Relaxed structures from a DFT study of these cases:
- an O vacancy with added NH near the interface of amorphous HfO2 on amorphous In2O3
- an O vacancy near the interface of amorphous HfO2 on amorphous In2O3

They can include metastable forms and reference structures, such as a clean host or a free molecule. Learned potentials proposed many of the starting structures, and made any amorphous part.

A periodic cell (HHf40In52NO157, charge +4), relaxed in r2SCAN:
251
Lattice="11 0 0 0 11 0 0 0 26.2338" pbc="T T T"
O 10.963 9.531 0.027
O 7.833 3.868 0.112
O 9.553 7.186 0.13
O 0.086 4.623 0.347
Hf 5.672 5.427 0.325
O 5.842 9.569 0.281
In 1.892 5.742 0.504
O 3.982 6.434 0.522
O 1.113 0.848 0.624
In 9.871 0.275 0.65
O 7.712 1.042 0.862
O 2.749 3.703 1.028
O 2.878 9.635 1.171
In 5.749 0.375 1.409
In 0.771 2.964 1.446
In 4.437 8.273 1.43
O 8.643 9.383 1.482
O 3.836 1.285 1.563
O 6.528 7.277 1.558
In 10.686 8.318 1.837
O 9.926 2.037 1.959
O 1.464 7.193 2.047
O 5.636 4.593 2.115
In 7.933 2.876 2.197
In 2.141 0.147 2.468
In 4.216 3.065 2.718
O 6.099 2.01 2.756
O 0.956 4.695 2.931
O 0.202 10.161 3.04
O 8.213 4.704 3.231
In 7.518 9.162 3.189
O 5.626 10.128 3.208
O 1.388 1.944 3.325
O 4.334 7.388 3.393
In 6.353 6.019 3.458
In 10.151 5.38 3.649
In 2.387 6.4 3.713
O 9.934 7.488 3.666
In 10.32 1.466 3.976
O 8.274 1.972 4.194
O 3.526 4.495 4.165
O 7.077 7.643 4.456
O 2.696 10.538 4.501
In 6.355 0.888 4.645
O 4.351 1.967 4.698
In 1.627 3.576 4.664
In 4.272 9.01 4.805
O 10.445 3.455 4.945
O 7.924 10.351 4.902
In 0.791 9.544 4.986
O 2.269 8.022 5.181
In 8.179 3.697 5.42
O 6.362 5.021 5.42
O 1.308 5.595 5.506
In 8.863 7.597 5.566
O 10.748 0.454 5.718
O 9.21 5.572 5.705
In 4.808 3.649 5.861
In 3.231 0.825 6.149
O 5.115 10.62 6.149
O 6.716 2.381 6.327
O 10.348 8.863 6.446
O 1.897 2.557 6.472
O 4.597 7.864 6.637
In 8.996 10.565 6.639
In 10.804 4.842 6.832
In 2.651 6.699 6.878
O 4.142 5.142 7.224
In 5.981 6.292 7.17
O 7.541 7.876 7.169
In 0.351 1.597 7.537
O 4.246 2.253 7.556
O 1.904 10.875 7.616
O 9.814 3.137 7.667
In 5.71 9.324 7.824
In 6.069 1.399 8.063
O 1.524 4.973 8.089
O 7.432 10.746 8.133
O 10.142 0.09 8.39
O 1.592 7.674 8.373
In 2.958 3.587 8.519
O 9.839 6 8.52
In 0.443 9.361 8.487
O 7.21 5.116 8.613
In 8.182 7.23 9.076
O 5.962 7.675 9.123
O 4.73 10.85 9.088
O 1.528 2.104 9.379
In 9.089 4.074 9.391
In 0.696 6.168 9.53
In 2.705 0.31 9.599
O 9.636 8.773 9.62
O 6.474 2.141 9.992
In 8.699 10.821 9.974
O 4.085 4.238 10.105
In 6.106 4.271 10.183
O 1.422 9.885 10.394
O 10.812 4.489 10.529
O 9.401 1.769 10.675
O 6.69 9.993 11.018
In 5.44 0.625 11.05
In 0.4 2.568 11.132
O 7.99 4.246 11.237
O 3.594 7.332 11.245
O 7.935 7.307 11.229
In 5.671 7.817 11.155
O 0.683 7.004 11.405
O 3.509 1.069 11.458
In 9.857 8.146 11.664
O 5.802 5.706 11.763
In 3.726 5.345 11.905
In 2.082 8.584 11.878
O 2.059 4.098 11.96
O 9.117 10.168 12.012
In 8.405 2.559 12.399
In 0.316 5.261 12.67
In 7.707 5.776 12.79
O 0.892 1.373 12.859
O 6.635 1.149 12.955
H 5.419 2.798 12.958
O 10.3 3.512 12.968
In 2.865 2.334 13.078
In 7.333 9.765 13.062
O 4.71 3.414 13.204
O 5.856 8.346 13.193
O 0.275 8.945 13.186
O 9.61 6.646 13.265
In 10.411 10.846 13.477
O 3.17 9.031 13.611
O 7.282 3.706 14.041
O 9.209 1.505 14.051
O 4.088 5.923 14.161
N 6.495 1.178 14.387
O 1.656 3.722 14.441
O 0.943 6.298 14.446
O 3.484 1.038 14.64
Hf 0.117 2.54 14.699
O 6.843 6.132 14.694
O 8.941 9.211 14.703
Hf 4.566 8.078 14.786
In 2.184 10.389 14.841
O 6.629 10.79 14.809
Hf 5.484 4.469 14.925
Hf 10.558 7.716 14.873
O 0.419 0.447 15.265
Hf 2.459 5.408 15.499
Hf 8.009 2.436 15.597
O 9.706 3.721 15.64
O 1.038 8.76 15.738
O 3.694 3.862 15.958
O 6.2 8.471 15.982
Hf 4.887 0.714 16.067
O 3.867 9.756 16.099
O 3.322 7.173 16.248
O 6.005 2.746 16.302
O 9.345 6.623 16.278
Hf 8.194 10.086 16.405
O 8.973 0.926 16.541
Hf 7.235 6.905 16.529
O 0.83 2.427 16.693
O 5.746 5.464 16.776
Hf 9.474 4.793 17.322
O 1.732 5.04 17.342
Hf 2.303 8.541 17.334
O 10.018 9.859 17.391
O 6.456 10.895 17.371
Hf 0.052 0.694 17.501
O 8.112 3.342 17.528
O 3.697 1.207 17.602
Hf 2.571 3.072 17.646
O 1.632 10.431 17.807
O 7.989 8.58 17.851
Hf 6.277 4.045 18.048
O 0.727 7.446 18.098
O 7.733 5.707 18.261
O 4.402 3.542 18.534
O 10.623 4.47 18.849
Hf 10.119 8.511 18.927
Hf 6.389 9.629 18.914
O 1.439 1.607 18.998
O 9.994 1.546 19.074
O 3.17 8.968 19.18
O 5.811 7.748 19.255
Hf 2.898 0.15 19.366
Hf 1.259 5.795 19.363
O 2.088 3.841 19.613
O 3.233 6.095 19.644
O 4.956 10.638 19.941
O 9.121 7.136 19.966
O 6.191 4.486 20.102
Hf 0.216 2.926 20.168
Hf 7.189 6.443 20.23
O 10.507 9.948 20.203
O 7.712 10.063 20.266
Hf 8.933 0.661 20.517
Hf 4.046 3.778 20.496
Hf 4.056 7.599 20.487
O 7.145 1.727 20.638
O 3.656 1.764 20.633
O 0.554 7.462 20.561
O 0.326 4.941 21.206
O 1.916 10.796 21.204
O 9.504 2.568 21.378
O 8.373 5.197 21.427
Hf 5.434 0.882 21.482
O 5.518 6.655 21.531
Hf 0.927 9.108 21.717
Hf 7.409 3.476 21.83
Hf 9.965 6.505 21.855
O 7.697 7.74 21.946
O 1.031 2.501 22.032
O 3.155 4.74 22.032
O 2.832 8.048 22.014
O 5.278 2.922 22.107
O 9.305 0.153 22.411
O 10.095 8.525 22.56
O 4.116 0.012 22.738
Hf 2.339 1.078 22.918
Hf 8.135 9.499 22.896
O 6.573 10.85 22.9
Hf 1.289 4.454 23.089
O 0.671 6.492 23.246
O 6.49 4.691 23.289
Hf 10.124 1.867 23.385
Hf 6.624 6.695 23.392
O 7.979 2.498 23.464
Hf 4.432 4.379 23.636
O 9.134 6.438 23.82
O 1.254 9.133 23.769
O 0.703 0.688 23.919
O 2.915 2.845 23.863
O 10.572 3.804 23.949
O 4.668 6.406 23.988
Hf 2.727 7.327 23.986
O 6.509 8.658 24.183
Hf 5.106 10.309 24.427
O 2.536 5.261 24.543
Hf 10.566 7.992 24.646
O 8.853 9.246 24.764
O 3.16 0.423 24.93
O 3.652 8.913 24.852
O 9.33 1.383 25.191
O 5.666 1.076 25.361
Hf 7.426 2.139 25.356
O 7.055 6.421 25.445
O 5.059 3.781 25.518
In 9.407 5.094 25.482
O 1.417 7.519 25.584
Hf 1.89 10.014 25.652
In 3.498 2.243 25.899
Hf 7.58 8.279 26.175

A periodic cell (HHf40In52NO157, charge +6), relaxed in HSE06:
251
Lattice="11 0 0 0 11 0 0 0 26.2338" pbc="T T T"
Hf 7.567 8.248 -0.001
O 7.857 3.826 0.127
O 10.955 9.517 0.07
O 9.534 7.157 0.171
O 0.085 4.588 0.346
Hf 5.631 5.443 0.334
O 5.815 9.555 0.326
In 1.863 5.715 0.546
O 3.935 6.435 0.525
O 1.106 0.843 0.634
In 9.863 0.259 0.666
O 7.716 1.012 0.878
O 2.733 3.686 1.039
O 2.85 9.649 1.191
In 5.741 0.376 1.418
In 4.385 8.269 1.411
In 0.761 2.944 1.455
O 6.476 7.23 1.534
O 8.632 9.346 1.532
O 3.839 1.291 1.571
In 10.7 8.316 1.876
O 9.929 2.006 1.972
O 5.621 4.615 2.123
O 1.462 7.171 2.073
In 7.951 2.87 2.185
In 2.133 0.157 2.481
O 6.108 2.034 2.732
In 4.227 3.079 2.705
O 0.942 4.676 2.927
O 0.221 10.141 3.062
O 8.234 4.709 3.226
In 7.526 9.251 3.243
O 1.37 1.939 3.339
O 5.647 10.191 3.252
In 6.372 6.058 3.419
O 4.331 7.447 3.393
In 10.169 5.383 3.647
In 2.403 6.42 3.728
O 10.015 7.469 3.714
In 10.318 1.498 4.002
O 3.516 4.51 4.147
O 8.281 2.004 4.18
O 7.158 7.651 4.411
O 2.693 10.556 4.52
In 6.351 0.939 4.622
In 1.639 3.583 4.644
O 4.353 2.006 4.685
In 4.261 9.05 4.801
O 7.917 10.416 4.935
O 10.455 3.474 4.968
In 0.8 9.549 4.99
O 2.282 8.037 5.197
In 8.155 3.755 5.336
O 6.348 5.07 5.375
O 1.337 5.597 5.509
In 8.902 7.59 5.563
O 10.743 0.474 5.732
O 9.216 5.57 5.74
In 4.803 3.694 5.822
In 3.237 0.858 6.133
O 5.117 10.672 6.146
O 6.715 2.461 6.279
O 10.351 8.888 6.449
O 1.898 2.57 6.464
O 4.63 7.903 6.634
In 9.014 10.584 6.644
In 10.832 4.816 6.804
In 2.665 6.719 6.867
In 6.008 6.326 7.095
O 7.546 7.891 7.146
O 4.166 5.184 7.204
In 0.371 1.594 7.539
O 4.264 2.284 7.52
O 1.902 10.892 7.619
O 9.896 3.156 7.742
In 5.748 9.363 7.769
In 6.091 1.427 7.965
O 1.531 4.979 8.086
O 7.444 10.792 8.104
O 10.156 0.091 8.417
O 1.6 7.687 8.355
In 2.972 3.597 8.471
In 0.453 9.369 8.467
O 7.215 5.223 8.622
O 9.837 6.048 8.56
O 4.715 10.846 9.03
In 8.176 7.301 9.065
O 6.031 7.788 9.157
O 1.581 2.103 9.374
In 9.133 4.162 9.37
In 0.718 6.185 9.501
In 2.705 0.298 9.582
O 9.645 8.758 9.62
O 6.48 2.178 9.9
In 8.723 10.879 9.989
O 4.1 4.218 10.07
In 6.119 4.27 10.101
O 1.456 9.862 10.395
O 10.844 4.513 10.555
O 9.469 1.793 10.738
In 5.458 0.615 10.873
O 6.86 10.188 10.994
In 0.482 2.598 11.098
In 5.53 7.692 11.103
O 8.02 4.327 11.198
O 3.513 7.224 11.255
O 0.733 7.006 11.381
O 7.88 7.52 11.41
O 3.578 1.034 11.451
In 9.973 8.151 11.619
O 5.807 5.659 11.72
In 3.731 5.244 11.885
In 2.105 8.587 11.884
O 2.071 4.029 11.986
O 9.215 10.144 12.001
In 8.584 2.737 12.389
In 0.369 5.289 12.637
O 0.919 1.393 12.844
H 5.448 2.959 12.838
In 7.711 5.819 12.762
In 7.478 9.303 12.832
O 6.545 1.272 12.935
O 10.383 3.573 13.038
In 2.902 2.259 13.083
O 5.71 8.349 13.081
O 4.686 3.439 13.178
O 9.648 6.645 13.206
O 0.299 8.943 13.209
In 10.46 10.881 13.424
O 3.137 9.038 13.63
O 9.211 1.53 14.001
O 7.293 3.651 14.021
N 6.833 1.004 14.094
O 4.094 5.911 14.175
O 0.957 6.264 14.444
O 6.708 10.806 14.438
O 1.733 3.663 14.481
O 6.848 6.093 14.643
O 3.591 1.001 14.652
Hf 0.166 2.544 14.719
O 8.882 9.129 14.673
Hf 10.583 7.688 14.847
Hf 4.515 8.029 14.759
Hf 5.478 4.446 14.914
In 2.187 10.372 14.877
O 0.434 0.437 15.239
Hf 2.471 5.386 15.52
Hf 8.046 2.46 15.609
O 9.72 3.689 15.694
O 1.013 8.747 15.771
O 6.173 8.435 15.854
O 3.731 3.872 16.006
O 5.989 2.587 16.17
O 9.329 6.585 16.246
O 3.287 7.176 16.247
O 3.818 9.761 16.169
Hf 4.751 0.714 16.279
Hf 8.225 10.028 16.38
O 8.946 0.894 16.475
Hf 7.23 6.894 16.486
O 0.835 2.391 16.712
O 5.771 5.424 16.74
O 6.416 10.827 17.205
Hf 9.442 4.805 17.352
O 1.714 5.028 17.351
Hf 2.273 8.528 17.38
O 9.961 9.861 17.443
Hf 0.034 0.691 17.543
O 8.047 3.344 17.501
O 3.594 1.199 17.695
Hf 2.51 3.111 17.707
O 7.91 8.538 17.766
O 1.574 10.405 17.88
Hf 6.246 4.052 18.078
O 0.696 7.44 18.139
O 7.706 5.709 18.254
O 4.396 3.477 18.553
O 10.606 4.47 18.853
Hf 6.334 9.618 18.852
O 1.395 1.611 19.035
Hf 10.114 8.519 19.003
O 9.955 1.544 19.076
O 3.157 8.972 19.216
O 5.784 7.766 19.285
Hf 1.226 5.802 19.411
Hf 2.828 0.125 19.467
O 2.071 3.849 19.637
O 3.194 6.122 19.639
O 4.953 10.683 19.892
O 9.087 7.147 19.98
O 6.158 4.504 20.084
O 7.734 10.072 20.081
Hf 0.179 2.931 20.207
Hf 7.166 6.459 20.259
O 10.507 9.955 20.261
Hf 8.912 0.643 20.53
Hf 4.032 3.748 20.528
Hf 4.028 7.59 20.528
O 0.506 7.467 20.592
O 3.605 1.741 20.692
O 7.132 1.718 20.663
O 0.298 4.936 21.216
O 1.888 10.771 21.261
O 9.492 2.548 21.393
O 8.343 5.193 21.429
Hf 5.423 0.864 21.494
O 5.508 6.668 21.549
Hf 0.905 9.085 21.792
Hf 7.393 3.466 21.862
Hf 9.93 6.5 21.901
O 1.016 2.498 22.047
O 3.148 4.727 22.032
O 7.695 7.736 21.985
O 2.8 8.033 22.048
O 5.272 2.908 22.097
O 9.262 0.135 22.426
O 10.075 8.511 22.616
O 4.106 10.999 22.75
Hf 2.346 1.089 22.943
O 6.552 10.794 22.869
Hf 8.138 9.478 22.979
Hf 1.272 4.447 23.109
O 6.456 4.688 23.282
O 0.652 6.481 23.253
Hf 10.118 1.848 23.399
Hf 6.605 6.688 23.427
O 7.978 2.5 23.485
Hf 4.406 4.382 23.66
O 1.233 9.103 23.829
O 0.703 0.668 23.917
O 2.9 2.851 23.879
O 9.13 6.409 23.856
O 10.565 3.781 23.96
O 4.655 6.404 24.016
Hf 2.701 7.321 24.039
O 6.503 8.651 24.23
Hf 5.091 10.291 24.445
O 2.528 5.253 24.539
Hf 10.552 7.961 24.705
O 8.844 9.221 24.828
O 3.158 0.44 24.94
O 3.623 8.921 24.89
O 9.324 1.334 25.192
O 5.684 1.044 25.361
Hf 7.439 2.103 25.375
O 5.04 3.775 25.529
In 9.401 5.069 25.513
O 7.044 6.396 25.455
O 1.382 7.46 25.616
Hf 1.869 10.05 25.676
In 3.494 2.248 25.917

A periodic cell (HHf40In52NO157, charge +6), relaxed in HSE06:
251
Lattice="11 0 0 0 11 0 0 0 26.2338" pbc="T T T"
Hf 7.569 8.248 -0.002
O 7.866 3.817 0.124
O 10.962 9.521 0.075
O 9.539 7.157 0.171
O 0.082 4.591 0.34
Hf 5.606 5.459 0.316
O 5.819 9.563 0.322
O 3.916 6.457 0.525
O 1.111 0.855 0.632
In 1.852 5.72 0.561
In 9.861 0.258 0.668
O 7.719 1.01 0.88
O 2.727 3.697 1.044
O 2.849 9.659 1.195
In 5.739 0.388 1.408
In 4.386 8.285 1.413
In 0.754 2.95 1.453
O 6.463 7.247 1.531
O 8.635 9.347 1.531
O 3.837 1.302 1.567
In 10.697 8.327 1.879
O 9.928 2.009 1.968
O 5.607 4.633 2.107
O 1.453 7.181 2.083
In 7.951 2.879 2.175
In 2.132 0.17 2.48
O 6.104 2.051 2.721
In 4.223 3.095 2.698
O 0.931 4.684 2.922
O 0.217 10.155 3.061
O 8.23 4.719 3.219
In 7.517 9.26 3.235
O 5.641 10.203 3.243
O 1.365 1.949 3.339
In 6.367 6.068 3.406
O 4.326 7.46 3.395
In 10.164 5.397 3.647
In 2.401 6.434 3.733
O 10.007 7.482 3.713
In 10.313 1.507 3.997
O 3.506 4.524 4.144
O 8.276 2.012 4.171
O 7.147 7.661 4.405
O 2.691 10.565 4.514
In 6.347 0.952 4.608
In 1.627 3.598 4.642
O 4.348 2.019 4.675
In 4.259 9.061 4.801
O 7.912 10.424 4.926
O 10.444 3.485 4.971
In 0.799 9.561 4.988
O 2.28 8.049 5.202
In 8.15 3.767 5.323
O 6.34 5.081 5.361
O 1.322 5.609 5.507
In 8.893 7.606 5.554
O 10.739 0.487 5.727
O 9.204 5.586 5.736
In 4.792 3.709 5.814
In 3.232 0.872 6.122
O 5.114 10.689 6.137
O 6.706 2.481 6.261
O 10.345 8.901 6.442
O 1.895 2.579 6.456
O 4.631 7.918 6.638
In 9.011 10.6 6.634
In 10.813 4.831 6.81
In 2.66 6.723 6.865
In 6.009 6.339 7.072
O 7.537 7.904 7.14
O 4.166 5.198 7.199
In 0.364 1.613 7.528
O 4.258 2.298 7.514
O 1.895 10.898 7.601
O 9.881 3.165 7.746
In 5.75 9.386 7.761
In 6.092 1.446 7.943
O 1.525 4.98 8.08
O 7.444 10.818 8.085
O 10.16 0.107 8.407
O 1.599 7.687 8.351
In 0.45 9.37 8.45
In 2.966 3.602 8.475
O 7.21 5.266 8.625
O 9.834 6.037 8.568
O 4.711 10.866 9.022
In 8.182 7.318 9.054
O 6.048 7.858 9.185
O 1.558 2.114 9.365
In 9.134 4.147 9.4
In 0.718 6.185 9.5
In 2.687 0.304 9.561
O 9.66 8.761 9.595
O 6.472 2.236 9.87
In 8.748 10.926 9.975
O 4.091 4.253 10.065
In 6.112 4.313 10.093
O 1.453 9.859 10.375
O 10.846 4.519 10.568
O 9.447 1.846 10.733
In 5.432 0.694 10.837
O 6.928 10.381 11.012
In 0.476 2.598 11.11
In 5.503 7.707 11.107
O 8.013 4.332 11.228
O 3.506 7.221 11.29
O 3.533 1.066 11.406
O 0.754 7.005 11.377
O 7.9 7.581 11.386
In 10.019 8.171 11.6
O 5.811 5.69 11.716
In 3.725 5.234 11.9
In 2.105 8.607 11.88
O 2.061 4.012 11.991
O 9.291 10.147 11.96
In 8.564 2.709 12.435
In 0.375 5.279 12.645
In 7.742 5.892 12.686
In 7.518 9.373 12.767
O 0.885 1.392 12.866
H 5.419 2.98 12.851
In 2.875 2.233 13.091
O 4.632 3.456 13.136
O 10.352 3.579 13.06
O 5.748 8.409 13.059
O 5.676 0.83 13.225
O 9.679 6.664 13.18
O 0.346 8.953 13.222
In 10.431 10.857 13.48
O 3.159 9.085 13.606
O 7.117 3.215 13.974
O 9.207 1.504 14.051
O 4.143 5.903 14.19
N 6.004 0.461 14.317
O 1.007 6.269 14.426
O 7.114 10.863 14.409
O 1.702 3.683 14.492
O 7.017 5.81 14.623
Hf 0.158 2.534 14.729
Hf 4.481 8.012 14.731
O 8.969 9.1 14.674
O 3.381 1.063 14.779
Hf 10.61 7.668 14.85
Hf 5.485 4.333 14.912
In 2.141 10.343 14.889
O 0.4 0.424 15.284
Hf 2.496 5.363 15.525
Hf 8.073 2.393 15.676
O 9.67 3.669 15.688
O 6.19 8.312 15.719
O 1.026 8.729 15.793
O 3.739 3.824 15.983
O 6.009 2.57 16.244
O 9.371 6.553 16.242
O 3.29 7.174 16.242
O 3.828 9.752 16.163
Hf 4.692 0.709 16.288
Hf 7.259 6.824 16.425
Hf 8.244 9.988 16.359
O 8.959 0.859 16.554
O 0.797 2.4 16.735
O 5.777 5.395 16.703
O 6.387 10.765 17.127
Hf 9.447 4.786 17.366
O 1.743 5.02 17.358
Hf 2.291 8.515 17.4
O 8.066 3.319 17.549
O 9.964 9.818 17.466
Hf 0.03 0.669 17.555
Hf 2.495 3.083 17.73
O 7.85 8.492 17.692
O 3.591 1.211 17.771
O 1.585 10.39 17.889
Hf 6.245 4.038 18.069
O 7.707 5.7 18.231
O 0.723 7.431 18.16
O 4.382 3.514 18.552
Hf 6.33 9.607 18.815
O 10.619 4.469 18.863
O 1.387 1.6 19.05
Hf 10.146 8.513 19.032
O 9.959 1.54 19.09
O 3.177 8.963 19.233
O 5.788 7.768 19.313
Hf 1.24 5.792 19.424
Hf 2.836 0.121 19.479
O 2.069 3.837 19.652
O 3.209 6.109 19.66
O 4.976 10.686 19.887
O 9.096 7.135 19.972
O 7.788 10.066 19.972
O 6.175 4.495 20.08
Hf 0.177 2.924 20.219
Hf 7.172 6.454 20.252
O 10.541 9.95 20.283
Hf 8.91 0.637 20.526
Hf 4.037 3.755 20.53
O 0.516 7.46 20.609
Hf 4.043 7.578 20.552
O 3.607 1.743 20.703
O 7.135 1.703 20.668
O 0.302 4.934 21.228
O 1.903 10.765 21.281
O 9.487 2.553 21.396
O 8.341 5.199 21.442
Hf 5.421 0.864 21.494
O 5.522 6.639 21.564
Hf 0.92 9.082 21.808
Hf 7.399 3.46 21.861
Hf 9.934 6.497 21.907
O 3.149 4.725 22.04
O 7.699 7.747 21.975
O 1.009 2.489 22.059
O 5.279 2.912 22.095
O 2.813 8.019 22.071
O 9.263 0.128 22.422
O 10.084 8.506 22.627
O 6.556 10.769 22.849
O 4.113 10.998 22.756
Hf 2.351 1.087 22.949
Hf 8.15 9.471 22.992
Hf 1.274 4.444 23.122
O 6.474 4.67 23.302
O 0.637 6.472 23.277
Hf 10.122 1.842 23.397
Hf 6.643 6.669 23.429
O 7.981 2.48 23.479
Hf 4.416 4.379 23.659
O 1.243 9.097 23.843
O 0.709 0.659 23.924
O 2.897 2.854 23.882
O 9.103 6.413 23.852
O 10.559 3.777 23.962
O 4.684 6.39 24.047
Hf 2.719 7.316 24.064
O 6.519 8.638 24.238
Hf 5.103 10.285 24.444
O 2.536 5.253 24.543
Hf 10.56 7.959 24.715
O 8.855 9.226 24.84
O 3.167 0.444 24.943
O 3.633 8.922 24.902
O 9.331 1.328 25.191
O 5.699 1.037 25.348
Hf 7.448 2.098 25.371
O 5.03 3.773 25.535
In 9.394 5.071 25.512
O 7.056 6.387 25.469
O 1.386 7.458 25.626
Hf 1.873 10.061 25.677
In 3.479 2.257 25.918

A periodic cell (HHf40In52NO157, charge +5, net moment 1 μB), relaxed in HSE06:
251
Lattice="11 0 0 0 11 0 0 0 26.2338" pbc="T T T"
O 7.852 3.838 0.13
O 10.956 9.514 0.06
O 9.537 7.157 0.167
O 0.095 4.586 0.348
Hf 5.673 5.422 0.348
O 5.818 9.542 0.335
In 1.885 5.706 0.518
O 3.967 6.409 0.517
O 1.104 0.839 0.637
In 9.87 0.26 0.666
O 7.719 1.019 0.882
O 2.744 3.678 1.036
O 2.858 9.64 1.181
In 5.75 0.364 1.43
In 4.386 8.249 1.398
In 0.77 2.943 1.459
O 6.502 7.202 1.529
O 8.635 9.35 1.527
O 3.847 1.284 1.577
In 10.714 8.3 1.863
O 9.932 2.007 1.981
O 5.64 4.597 2.139
O 1.485 7.157 2.052
In 7.95 2.868 2.201
In 2.139 0.149 2.477
O 6.115 2.016 2.748
In 4.237 3.067 2.719
O 0.946 4.672 2.932
O 0.244 10.118 3.048
O 8.236 4.701 3.237
In 7.546 9.248 3.248
O 1.383 1.936 3.337
O 5.666 10.186 3.269
In 6.382 6.047 3.439
O 4.344 7.44 3.382
In 10.17 5.373 3.654
In 2.41 6.414 3.721
O 10.018 7.461 3.7
In 10.326 1.511 4.011
O 3.528 4.505 4.149
O 8.285 2.01 4.201
O 7.171 7.649 4.41
O 2.716 10.559 4.52
In 1.649 3.585 4.649
In 6.367 0.935 4.652
O 4.376 2.008 4.705
In 4.279 9.046 4.797
O 7.935 10.413 4.948
O 10.469 3.47 4.977
In 0.816 9.553 4.985
O 2.288 8.035 5.18
In 8.163 3.746 5.381
O 6.363 5.066 5.408
O 1.345 5.599 5.508
In 8.914 7.585 5.567
O 10.762 0.468 5.72
O 9.232 5.567 5.728
In 4.818 3.692 5.851
In 3.261 0.857 6.148
O 5.143 10.67 6.169
O 6.735 2.43 6.325
O 10.373 8.883 6.44
O 1.921 2.573 6.458
O 4.63 7.907 6.612
In 9.032 10.569 6.653
In 10.842 4.833 6.817
In 2.673 6.724 6.863
O 4.163 5.189 7.209
In 6 6.333 7.155
O 7.574 7.896 7.15
In 0.391 1.617 7.528
O 4.276 2.298 7.542
O 1.939 10.908 7.623
O 9.896 3.166 7.735
In 5.732 9.355 7.804
In 6.091 1.418 8.031
O 1.542 4.993 8.093
O 7.48 10.775 8.181
O 10.201 0.105 8.376
O 1.616 7.691 8.356
In 2.981 3.613 8.497
O 9.854 6.059 8.527
In 0.495 9.384 8.471
O 7.226 5.156 8.612
In 8.188 7.289 9.067
O 5.979 7.701 9.089
O 4.745 10.877 9.053
O 1.572 2.127 9.375
In 9.118 4.18 9.366
In 0.715 6.199 9.509
In 2.729 0.338 9.597
O 9.667 8.81 9.614
O 6.488 2.135 9.968
In 8.804 10.865 9.955
O 4.112 4.232 10.083
In 6.129 4.261 10.143
O 1.471 9.894 10.382
O 10.833 4.525 10.533
O 9.481 1.742 10.74
In 5.463 0.597 10.983
In 0.455 2.614 11.108
In 5.607 7.81 11.109
O 6.523 9.875 11.108
O 8.014 4.281 11.209
O 7.935 7.363 11.231
O 3.563 7.304 11.253
O 0.689 7.03 11.384
O 3.559 1.077 11.452
In 9.877 8.157 11.635
O 5.807 5.697 11.711
In 3.743 5.317 11.875
In 2.084 8.594 11.868
O 2.073 4.099 11.971
O 9.061 10.161 11.997
In 8.497 2.647 12.382
In 0.332 5.293 12.641
O 6.72 1.197 12.846
O 0.911 1.393 12.833
In 7.68 5.825 12.757
H 5.445 2.887 12.887
O 10.349 3.551 12.982
In 7.339 9.521 13.025
In 2.888 2.312 13.073
O 4.705 3.428 13.189
O 9.604 6.665 13.231
O 5.824 8.18 13.201
O 0.245 8.976 13.17
In 10.411 10.892 13.396
O 3.15 9.05 13.603
O 9.234 1.538 14.027
O 7.279 3.669 14.022
N 6.664 1.111 14.158
O 4.086 5.909 14.177
O 1.697 3.692 14.448
O 0.929 6.286 14.437
O 3.543 1.031 14.644
O 6.553 10.84 14.576
Hf 0.139 2.541 14.693
O 6.878 6.065 14.694
O 8.872 9.172 14.692
Hf 10.549 7.707 14.848
Hf 4.511 8.039 14.772
In 2.175 10.394 14.837
Hf 5.479 4.452 14.921
O 0.414 0.437 15.223
Hf 2.45 5.389 15.499
Hf 8.021 2.461 15.583
O 9.711 3.702 15.662
O 1.007 8.763 15.736
O 6.146 8.432 15.931
O 3.699 3.868 15.994
O 3.81 9.765 16.134
Hf 4.79 0.7 16.201
O 5.987 2.659 16.241
O 3.268 7.173 16.241
O 9.334 6.613 16.265
Hf 8.203 10.065 16.396
O 8.94 0.914 16.5
Hf 7.215 6.894 16.513
O 0.835 2.399 16.686
O 5.739 5.437 16.765
Hf 9.452 4.803 17.327
O 1.703 5.027 17.339
Hf 2.259 8.541 17.345
O 6.418 10.848 17.273
O 9.967 9.871 17.427
Hf 0.03 0.7 17.514
O 8.07 3.352 17.489
O 3.633 1.185 17.655
Hf 2.528 3.1 17.674
O 7.937 8.561 17.803
O 1.573 10.417 17.856
Hf 6.249 4.036 18.053
O 0.69 7.446 18.118
O 7.709 5.702 18.255
O 4.392 3.482 18.549
O 10.602 4.465 18.845
Hf 6.345 9.615 18.876
O 1.408 1.615 19.01
Hf 10.096 8.513 18.971
O 9.968 1.537 19.077
O 3.154 8.972 19.182
O 5.789 7.751 19.266
Hf 2.842 0.131 19.426
Hf 1.227 5.797 19.382
O 2.072 3.847 19.622
O 3.192 6.117 19.634
O 4.942 10.653 19.918
O 9.082 7.145 19.979
O 6.164 4.484 20.088
Hf 0.189 2.927 20.187
Hf 7.164 6.44 20.248
O 10.489 9.944 20.244
O 7.709 10.07 20.157
Hf 8.92 0.64 20.53
Hf 4.034 3.745 20.514
Hf 4.026 7.599 20.497
O 0.506 7.462 20.573
O 3.618 1.738 20.676
O 7.135 1.716 20.665
O 0.3 4.932 21.205
O 1.888 10.774 21.236
O 9.499 2.541 21.392
O 8.351 5.186 21.424
Hf 5.426 0.859 21.491
O 5.5 6.671 21.527
Hf 0.901 9.088 21.761
Hf 7.389 3.466 21.854
Hf 9.938 6.497 21.882
O 1.024 2.497 22.036
O 3.149 4.72 22.028
O 7.689 7.725 21.988
O 2.802 8.046 22.021
O 5.27 2.902 22.102
O 9.268 0.134 22.428
O 10.075 8.508 22.599
O 4.106 0.001 22.753
Hf 2.343 1.085 22.928
O 6.552 10.808 22.888
Hf 8.13 9.477 22.959
Hf 1.277 4.443 23.091
O 0.679 6.486 23.226
O 6.45 4.699 23.269
Hf 10.118 1.85 23.396
Hf 6.57 6.7 23.411
O 7.979 2.512 23.49
Hf 4.405 4.376 23.653
O 1.23 9.107 23.808
O 0.704 0.674 23.913
O 2.908 2.841 23.876
O 9.176 6.403 23.855
O 10.577 3.778 23.959
O 4.63 6.411 23.978
Hf 2.691 7.32 24.005
O 6.493 8.656 24.223
Hf 5.087 10.294 24.445
O 2.525 5.248 24.535
Hf 10.552 7.959 24.684
O 8.84 9.209 24.81
O 3.157 0.433 24.944
O 3.619 8.915 24.874
O 9.323 1.34 25.194
O 5.683 1.042 25.375
Hf 7.436 2.108 25.378
O 7.043 6.398 25.432
O 5.056 3.771 25.523
In 9.416 5.066 25.507
O 1.386 7.463 25.6
Hf 1.872 10.036 25.665
In 3.508 2.24 25.915
Hf 7.574 8.24 26.227
